Calculated properties

Crystal  Case  Method  Remark  E° vs SHE [V]
aqueous half-reaction [As(C6H4O2)(OH)4]⁻ + 2 e⁻ ⇌ [AsO2(C6H4O2)]³⁻ + 2 H2O  ligand, in any protonation state: catecholate  ωB97M-V/C-PCM//B3LYP-D4 with no outer waters and a literature proton hydration energy  the same calculation in ωB97M-V/SMD missed its lab check  -1.15
one-electron reduction of aqueous [WO2F2(H2O)2] to [WOF2(OH)2]⁻ and H2O  -  ωB97M-V/C-PCM//B3LYP-D4 with no outer waters and a literature proton hydration energy  the same calculation in ωB97M-V/SMD missed its lab check  -0.28
aqueous half-reaction [WO2F(OH)2(H2O)]⁻ + H⁺ + e⁻ ⇌ [WOF(OH)3]⁻ + H2O  -  ωB97M-V/SMD//B3LYP-D4 with no outer waters  this method missed its lab check; the method's mean absolute error on like measurements is 0.49 V  -0.37
aqueous half-reaction [SnCl2(H2O)4]²⁺ + 2 e⁻ ⇌ [SnCl2(H2O)] + 3 H2O  -  ωB97M-V/SMD//B3LYP-D4 with 12 explicit outer waters plus a DLPNO-CCSD(T) correction found without them  the method's mean absolute error on like measurements is 0.08 V  0.16
[TiOCl2(H2O)3]/[TiCl2(OH)2(H2O)2]⁻ couple in aqueous solution  -  PBE0-D3(BJ)/SMD//B3LYP-D4 with no outer waters and a literature proton hydration energy  the same calculation in ωB97M-V/SMD missed its lab check; the method's mean absolute error on like measurements is 0.38 V; a structure keeps a stray imaginary mode  -0.44
reduction half-reaction [WF4(OH)(H2O)] + H⁺ + e⁻ ⇌ [WF4(H2O)2] in aqueous solution  -  ωB97M-V/C-PCM//B3LYP-D4 with no outer waters  the same calculation in ωB97M-V/SMD missed its lab check  -0.30
the aqueous half-reaction [TiOF2(OH)2]²⁻ + H2O + H⁺ + e⁻ ⇌ [TiF2(OH)3(H2O)]²⁻  -  PBE0-D3(BJ)/SMD//B3LYP-D4 with 12 explicit outer waters  the method's mean absolute error on like measurements is 0.19 V  -0.68
reduction half-reaction [TiCl3(OH)(H2O)2] + H⁺ + e⁻ ⇌ [TiCl3(H2O)3] in aqueous solution  -  ωB97M-V/SMD//B3LYP-D4 with no outer waters  this method missed its lab check; the method's mean absolute error on like measurements is 0.49 V  0.48
H⁺-coupled one-electron reduction of aqueous [VO2F3]²⁻ to [VOF3(OH)]²⁻  -  r²SCAN-D4/SMD//B3LYP-D4 with no outer waters  the same calculation in ωB97M-V/SMD missed its lab check; the method's mean absolute error on like measurements is 0.26 V  0.18
aqueous half-reaction [Ce(C6H5O7)(H2O)5]⁺ + H2O + e⁻ ⇌ [Ce(C6H5O7)(H2O)6]  ligand, in any protonation state: citrate  ωB97M-V/SMD//B3LYP-D4 with no outer waters and a literature proton hydration energy  this method missed its lab check; the method's mean absolute error on like measurements is 0.49 V  1.57
half-reaction [Sn(C6H6O7)(OH)2(H2O)2](aq) + 2 e⁻ ⇌ [Sn(C6H4O7)(H2O)]²⁻(aq) + 3 H2O  ligand, in any protonation state: citrate  ωB97M-V/SMD//B3LYP-D4 with no outer waters and a literature proton hydration energy  this method missed its lab check; the method's mean absolute error on like measurements is 0.49 V  0.22
the aqueous half-reaction [WO2F3(H2O)]⁻ + e⁻ ⇌ [WOF3(OH)2]²⁻  -  ωB97M-V/C-PCM//B3LYP-D4 with no outer waters and a literature proton hydration energy  the same calculation in ωB97M-V/SMD missed its lab check  -0.96
the aqueous half-reaction [WOF3(OH)(H2O)] + H⁺ + e⁻ ⇌ [WOF3(H2O)2]  -  PBE0-D3(BJ)/SMD//B3LYP-D4 with 12 explicit outer waters  the method's mean absolute error on like measurements is 0.19 V  -0.44
the aqueous half-reaction [TiF(OH)4]⁻ + e⁻ ⇌ [TiF(OH)4]²⁻  -  PBE0-D3(BJ)/SMD//B3LYP-D4 with no outer waters and a literature proton hydration energy  the same calculation in ωB97M-V/SMD missed its lab check; the method's mean absolute error on like measurements is 0.38 V  -1.73
the aqueous half-reaction [Mn(NH3)5(H2O)]³⁺ + e⁻ ⇌ [Mn(NH3)5(H2O)]²⁺  -  ωB97M-V/C-PCM//B3LYP-D4 with no outer waters and a literature proton hydration energy  the same calculation in ωB97M-V/SMD missed its lab check  1.56
the aqueous half-reaction [WOF(OH)2(H2O)2] + H⁺ + e⁻ ⇌ [WF(OH)3(H2O)2]  -  PBE0-D3(BJ)/SMD//B3LYP-D4 with no outer waters  the same calculation in ωB97M-V/SMD missed its lab check; the method's mean absolute error on like measurements is 0.38 V  -0.93
reduction half-reaction [TiCl(OH)3(H2O)2] + H⁺ + e⁻ ⇌ [TiCl(OH)2(H2O)3] in aqueous solution  -  PBE0-D3(BJ)/SMD//B3LYP-D4 with no outer waters  the same calculation in ωB97M-V/SMD missed its lab check; the method's mean absolute error on like measurements is 0.38 V  -0.28
the aqueous half-reaction [PtCl(OH)5]²⁻ + 2 H⁺ + 2 e⁻ ⇌ [PtCl(OH)3]²⁻ + 2 H2O  -  ωB97M-V/SMD//B3LYP-D4 with no outer waters  this method missed its lab check; the method's mean absolute error on like measurements is 0.49 V  0.95
the aqueous half-reaction [Sn(C6H5O7)(OH)3]²⁻ + 2 H⁺ + 2 e⁻ ⇌ [Sn(C6H4O7)(H2O)]²⁻ + 2 H2O  ligand, in any protonation state: citrate  ωB97M-V/C-PCM//B3LYP-D4 with no outer waters  the same calculation in ωB97M-V/SMD missed its lab check  0.05
2-electron reduction of aqueous [GeCl3(OH)2]⁻ to [GeCl3]⁻ with uptake of 2 H⁺ and loss of 2 H2O  -  PBE0-D3(BJ)/SMD//B3LYP-D4 with 12 explicit outer waters  the method's mean absolute error on like measurements is 0.19 V  0.06
electrode reaction [WO2F4]²⁻ + e⁻ ⇄ [WO2F4]³⁻ (aqueous)  -  r²SCAN-D4/SMD//B3LYP-D4 with 12 explicit outer waters  the method's mean absolute error on like measurements is 0.30 V  -1.47
2-electron reduction of aqueous [GeF(OH)4]⁻ to [GeF(OH)2]⁻ with uptake of 2 H⁺ and loss of 2 H2O  -  r²SCAN-D4/SMD//B3LYP-D4 with no outer waters  the same calculation in ωB97M-V/SMD missed its lab check; the method's mean absolute error on like measurements is 0.26 V  -0.25
electrode reaction [VOCl2(OH)(H2O)]⁻ + H2O + H⁺ + e⁻ ⇄ [VCl2(OH)2(H2O)2]⁻ (aqueous)  -  PBE0-D3(BJ)/SMD//B3LYP-D4 with no outer waters  the same calculation in ωB97M-V/SMD missed its lab check; the method's mean absolute error on like measurements is 0.38 V  0.15
aqueous half-reaction [VO3F]²⁻ + H2O + H⁺ + e⁻ ⇌ [VOF(OH)3]²⁻  -  ωB97M-V/SMD//B3LYP-D4 with no outer waters  this method missed its lab check; the method's mean absolute error on like measurements is 0.49 V  0.52
the aqueous half-reaction [GeF2(OH)4]²⁻ + 2 H⁺ + 2 e⁻ ⇌ [GeOF2]²⁻ + 3 H2O  -  r²SCAN-D4/SMD//B3LYP-D4 with 12 explicit outer waters  the method's mean absolute error on like measurements is 0.30 V  -0.43